First-principles data

Ni8In (I4/mmm, #139) was studied in PET-OMat-S (machine-learned potential), where its average volume per atom equals 12 Å^3/atom.
Within r²SCAN, HfV5Nb2Co4 (I4/mmm) (remark: doubtful) is found to have an average volume per atom of 14 Å^3/atom.
the Sc4Bi2O(100) surface (I4/mmm, #139) (t_film = 6.4 Å) was studied in PBEsol, where its mean NN distance equals 2.467 Å, its film thickness measured between the outermost atomic centers equals 4.565 Å and its shortest nearest-neighbor distance equals 2.119 Å.
Within PBEsol, a neutral Rh vacancy in HfRh2Zn (P4/mmm) (32-atom cell) is found to have a density of states N(E) averaged over approximately EF ± 0.4 eV of 0.319 states/eV per atom.
the ordered InP0.6Sb0.4(100) surface (C2, #5) (t_film = 9.7 Å) was studied in r2SCAN+D3(BJ), where its EA equals 3.3 eV.
Within HSEsol, the MgHf2Ni4Al(11-20) surface (P-3m1, #164) (t_film = 10.3 Å) is found to have a work function of 4.2 eV.
the Ni2CuIn(100) surface (I-4m2, #119) (t_film = 5.6 Å) was studied in r²SCAN, where its mean NN distance equals 2.539 Å, its film thickness measured between the outermost atomic centers equals 4.100 Å and its shortest nearest-neighbor distance equals 2.483 Å.
HfNb2Fe9 (R-3m, #166) was studied in optPBE-vdW, where its density of states N(E) averaged over approximately EF ± 0.4 eV equals 1.252 states/eV per atom, its spin polarisation of the electronic states near the Fermi level equals -11.43 % and its largest local magnetic moment (spin contribution) equals 1.496 μB.
Within r²SCAN, the (110) surface of Sc3Ir2Cu (P4/mmm) (4.4 Å film) is found to have a surface energy of 1.5 J/m2.
Within r²SCAN, Ge substituting for Si (site 2 of 3) in Hf2WSi3C6 (P3m1) (1 in 9) is found to have a lattice parameter a of 3.269 Å, a cell length c of 16.43 Å, a mean dopant–neighbour distance over the 4 closest atoms of 2.030 Å and a relative change in mean atomic volume of 0.806 %.
The (100) surface of Hf2B3 (Cmcm) (6.9 Å film) was studied in PET-MAD-S 1.6 (machine-learned potential), where its surface energy equals 3.7 J/m2.
Within r²SCAN, a Ga atom occupying an Al lattice site (site 2 of 2) in Al2B3As3Sb2 (C2, #5) (1 of 10 replaced) is found to have a substitution energy E_sub of 0.1 eV.
Cu4Mg2SiGeSe3S5 (Cm) was studied in LDA (remark: doubtful: it includes the strain energy of another functional's geometry), where its heat of formation equals -0.6 eV per atom.
Within PBEsol, IrCo6 (P-6m2, #187) is found to have a heat of formation of 0.1 eV per atom.
BaCa4TeSe4 (C2/m) was studied in HSE06, where its heat of formation equals -2.1 eV per atom.
Within r2SCAN-L, La2IrRhAu (Pm) is found to have a calculated energy gap of 0.0 eV.
the ordered Hf0.8Zr0.2C(110) surface (I4/mmm, #139) (t_film = 9.2 Å) was studied in r²SCAN, where its density of states N(E) averaged over approximately EF ± 0.2 eV equals 0.134 states/eV per atom.
Within r2SCAN+D3(BJ), a sheet of SbSe2 (C2/m) (4 layers) is found to have an EA of 4.0 eV.
Within PBEsol, CrSnO4 (I-4m2, #119) (remark: without LO-TO splitting) is found to have a highest phonon wavenumber at q = 0 (without LO–TO splitting) of 791 cm^-1.
Within r2SCAN+D3(BJ), CaRhAsF (P4/nmm, #129) is found to have an average volume per atom of 16 Å^3/atom.
Within PBEsol, the AgIn(100) surface (P2_1/m, #11) (t_film = 13.0 Å) is found to have a work function of 4.0 eV.
CoPtNiSi3 (R3m) was studied in PET-OMat-S (machine-learned potential), where its modulus of rigidity (Hill average) equals 17.22 GPa, its Young's modulus E in the Hill approximation equals 49.74 GPa, its elastic tensor component C11 equals 185.6 GPa, its elastic tensor component C12 equals 153.4 GPa, its elastic tensor component C13 equals 137.5 GPa and its elastic tensor component C33 equals 145.2 GPa.
Ti3Se2 (I4/mmm, #139) was studied in r2SCAN+D3(BJ), where its density of states N(E) averaged over approximately EF ± 0.4 eV equals 0.552 states/eV per atom.
Zr5Sb3P (P6_3/mcm, #193) was studied in r²SCAN, where its lattice parameter a equals 8.521 Å and its cell length c equals 6.011 Å.